Calculated properties

According to r2SCAN on r2SCAN+rVV10 geometries, a Hf atom (bonded to 4 O, and to Mo of the surface) of intact adsorbed Hf(OEt)4 on bare Mo(110) (coverage 0.65 per nm²) has a Bader atomic charge q(Hf) in the electronic ground state of 2.15 e, a Bader charge of Hf with the core hole (hole charge included) of 1.83 e and an adsorbate's uptake of Bader electrons in response to core ionisation (overstates the charge transfer) of 1.15. According to transition-state theory on r2SCAN+rVV10, the reaction NMe2* + H* → HNMe2 (ligand's removal by adsorbed hydrogen; following HNMe2 → NMe2* + H*) on uncovered Ta(110) surface (A = 1.23 nm² per surface cell) (remark: not checked against measurements; the products lie above the transition state) has a base-10 logarithm of the barrier-crossing rate constant in s⁻¹ at 100 °C of -13.0, a base-10 logarithm of the barrier-crossing rate constant in s⁻¹ at 200 °C of -7.3, a base-10 logarithm of the barrier-crossing rate constant in s⁻¹ at 300 °C of -3.5 and a base-10 logarithm of the barrier-crossing rate constant in s⁻¹ at 400 °C of -0.9. According to ωB97M-V//ωB97X-D3(BJ), the gas-phase ligand exchange Co(tmeda)Cl2 + AlI3 → Co(tmeda)ClI + AlClI2 (tmeda: tetramethylethylenediamine) (remark: not checked against measurements) has a heat of reaction ΔH at 298 K of -26.5 kJ/mol, a ΔG$_{rxn}$ (100 °C, 1 bar) of -31.1 kJ/mol, a ΔG$_{rxn}$ (200 °C, 1 bar) of -32.3 kJ/mol, a ΔG$_{rxn}$ (300 °C, 1 bar) of -33.6 kJ/mol and a ΔG$_{rxn}$ (400 °C, 1 bar) of -34.8 kJ/mol. According to r2SCAN+rVV10, the reaction O-AlCl2* + N2H4 → O-AlCl(NHNH2)* + HCl (co-reactant's ligand exchange; following O-H* + AlCl3 → O-AlCl2* + HCl; the grafted Al is bonded to one O and one OH of the surface) on OH-terminated α-cristobalite SiO$_{2}$(101) with 4.9 OH nm⁻² as single silanols (in-plane supercell area of 1.63 nm²) has a d(Al–N) of the new bond in the product of 1.81 angstrom. At the DFT (r2SCAN) level, the F-La pair (F$_{\mathrm{O}}$–La$_{\mathrm{Hf}}$) in tetragonal HfSiO$_{4}$ in I4$_{1}$/amd (charge 0, Cs symmetry, atom: the defect's F, with 1 Si, 1 La and 1 Hf as neighbours) shows an on-site force constant along the stiffest axis (all other atoms fixed) of 33.0 eV/Å², a middle eigenvalue of the on-site force-constant matrix with all other atoms held fixed of 6.19 eV/Å² and a smallest eigenvalue of the on-site force-constant matrix with all other atoms held fixed of 2.65 eV/Å². At the DFT (r2SCAN) level, the Y-vacancy pair (Y$_{\mathrm{Zr}}$–V$_{\mathrm{O}}$) in tetragonal ZrSiO$_{4}$ in I4$_{1}$/amd (net charge -1 e) (remark: such values missed their lab check, which had only other elements) shows an initial-state ΔBE(Zr 3d) vs. defect-free crystal (single atom at r = 2.9 Å from defect center) of -0.45 eV. According to r2SCAN+rVV10//rev-vdW-DF2, CN_ad → C$_{ad}$ + N_ad on the (100) surface of Ir (remark: not checked against measurements) has a surface reaction energy ΔE, each adsorbate in its own cell of -0.06 eV. According to HISS, an O monovacancy close to the am-SiO$_{2}$/beta-Ga$_{2}$O$_{3}$(010) heterointerface (2.4 Å into β-Ga$_{2}$O$_{3}$ from interface 1, site bonded to 4 Ga) (remark: one site in one model; the same calculation in HSE06 missed its lab check) has a thermodynamic transition level ε(+2/0) relative to the β-Ga$_{2}$O$_{3}$ VBM of 4.04 eV. At the LAK on r2SCAN geometries level, rhombohedral InGaZnO$_{4}$ (R3m) with As substituting for 11.1% of the Ga (1.4×10²¹ dopants per cm³) (Ga/Zn layer-ordered crystal, periodic neutral dopants on C$_{s}$ sites, pristine r2SCAN cell, no SOC) (remark: not checked against measurements; another form is close in energy, and other methods may prefer it) shows a doping-induced valence band edge shift (aligned at the host cores) of -0.010 eV, a VBM spectral weight of 99 % and an As share of the VB edge of 0.1 %. According to r2SCAN+rVV10, a neutral Te atom on Si's site in bare Si(001)-2×1 surface (A = 2.36 nm² per surface cell) (remark: its electronic state is in doubt) has a mean Te–host bond distance at a third-layer site between the dimer rows of 2.67 angstrom and a ⟨d(Te–host)⟩, layer 4, between dimer rows of 2.66 angstrom. At the hybrid DFT (HSE06) level, substitutional F on the O site (F$_{\mathrm{O}}$) in cubic Y$_{2}$O$_{3}$ in Ia-3 (total magnetic moment 1 μB for q = 0 and 0 μB for q = -1, metastable configuration at q = -1) shows a generalised configuration coordinate offset ΔQ between the 0 and -1 charge states of 2.15 amu^½ Å and a largest shift in atomic position between the relaxed 0 and -1 charge states of 0.13 angstrom. According to r2SCAN with semicore states, the 18 In atoms in amorphous oxide of In and Zn in the atomic ratio 1:3 (defect-free, melt-quenched sample 6) (remark: such values missed their lab check, which had only other elements; a learned potential made the glass) has a mean absolute ¹¹⁵In quadrupolar coupling constant C_Q over all sites of 202 MHz, a mean absolute ¹¹⁵In quadrupolar coupling constant C_Q over the 9 sites coordinated by 5 O atoms of 175 MHz and a mean absolute ¹¹⁵In quadrupolar coupling constant C_Q over the 8 sites coordinated by 6 O atoms of 217 MHz. At the r2SCAN-D4//ωB97X-D3(BJ) level, the gas-phase dissociative electron attachment e⁻ + SbH2(OtBu) → SbH(OtBu) + H⁻ (remark: not checked against measurements) shows a thermochemical threshold E$_{th}$(0 K) of 1.92 eV. At the rev-vdW-DF2 level, gaseous Zr(C6H6NO)2(OtBu)2 (C6H6NO has SMILES [O-]Cc1ccccn1) (from the solid, SG P21/c, 8 formula units in the primitive cell, packing transferred from the Ti analogue (hypothetical)) shows a total dipole moment of 6.76 D, an average zirconium–oxygen bond length of 2.010 angstrom and an average zirconium–nitrogen bond length of 2.426 angstrom. At the transition-state theory on rev-vdW-DF2//r2SCAN+rVV10 level, the reaction SiHCl* → SiCl* + H* (decomposition of an adsorbed fragment; the group's H moves to a surface Ge atom that is two bonds from its site) bridging the two atoms of one dimer (Ge and Ge) on otherwise clean Si(001)-2×1, with its top layer of Ge (2.36 nm² cell) (remark: r2SCAN+rVV10 missed its lab check on barriers) shows a common logarithm of the barrier-crossing rate coefficient in s⁻¹ at 400 °C of 6.3, a common logarithm of the barrier-crossing rate coefficient in s⁻¹ at 600 °C of 7.9, a common logarithm of the barrier-crossing rate coefficient in s⁻¹ at 800 °C of 8.9 and a common logarithm of the barrier-crossing rate coefficient in s⁻¹ at 1000 °C of 9.5. At the hybrid DFT (HSE06) level, a V_O–N pair near the orthorhombic Hf$_{0.5}$Zr$_{0.5}$O$_{2}$(100)/amorphous SiO$_{2}$ heterointerface (d = 0.3 Å from interface 1, in the o-Hf$_{0.5}$Zr$_{0.5}$O$_{2}$ region) (remark: one site in one model; the passivant doesn't stay bonded at the defect; this method missed its lab check) shows an isotropic 14N hyperfine parameter at the most spin-polarized atom in charge state +4 of 34.6 MHz.